Formula, Symmetry, System, Theory, Result
SnZrHf (10-10), P-62m, film thickness 13.3 Å, DFT-HSE06, DOS within ~0.2 eV of EF 0.525 states/eV per atom
SrRuGe3, I4mm, "(100) surface, 13.3 Å film", WC, DOS within ~0.2 eV of EF 0.589 states/eV per atom
Al4CuPt (001), C2/m, film thickness 14.1 Å, DFT-r2SCAN, DOS within ~0.2 eV of EF 0.370 states/eV per atom
Al3Ga2RuSc3 (10-10), P-62m, film thickness 5.7 Å, DFT-HSE06, DOS within ~0.2 eV of EF 0.834 states/eV per atom
Ru5W, P-62m, -, TM, DOS within ~0.2 eV of EF 0.770 states/eV per atom
Mn2SrC2 (100), I4/mmm, film thickness 3.5 Å, optPBE-vdW, DOS within ~0.2 eV of EF 0.504 states/eV per atom; DOS spin polarization near EF 7.51 %; maximum local spin moment 1.293 Bohr magnetons
AlFe3Ge (10-11), R-3m, film thickness 8.4 Å, DFT-HSE06, DOS within ~0.2 eV of EF 0.416 states/eV per atom; DOS spin polarization near EF 0.07 %; maximum local spin moment 2.838 Bohr magnetons
Fe5Ta4Sc (110), P4/mmm, film thickness 8.6 Å, HISS, DOS within ~0.2 eV of EF 0.376 states/eV per atom; DOS spin polarization near EF 27.34 %; maximum local spin moment 2.573 Bohr magnetons